Calculated properties

1. YPt2Pb [P63/mmc]: DFT (PBEsol) electronic DOS in a window of about ±0.2 eV centered on the Fermi energy 0.491 states/eV per atom
2. Heusler MnCo₂Si: DFT (PBEsol) electronic DOS in a window of about ±0.2 eV centered on the Fermi energy 0.302 states/eV per atom, mean Fermi velocity ⟨v_F⟩ 5.132 10⁵ m/s, degree of spin polarisation around E_F 97.57 %, polycrystalline shear modulus in the Voigt-Reuss-Hill approximation 120.2 GPa, isotropic Young's modulus in the Voigt–Reuss–Hill (VRH) scheme 309.9 GPa, c11 350.1 GPa